orthorhombic AlZr (space group Pnma)
functional: PBEsol
room-temperature resistivity: 62.0 uOhm cm
observed: AlZr (Cmcm): resistivity = 105 μΩ cm (293 K)

orthorhombic Nb₂VTiO₈ (space group Immm)
functional: SCAN
remark: doubtful: it includes the strain energy of another functional's geometry
E_f: -2.90 eV per atom

tetragonal Ga₂Rh (space group I4/mcm)
functional: PET-OMAD-S (machine-learned potential)
E_f: -0.51 eV per atom

orthorhombic ordered Zn₀.₅Cd₀.₂₅Hg₀.₂₅S₀.₇₅Se₀.₂₅ (space group Amm2), +2.25% biaxial strain in the (100) plane, other dimensions held
functional: r2SCAN
elastic strain energy: 10.68 meV per atom
average in-plane stress (σxx + σyy)/2 (tensile > 0): 3.116 GPa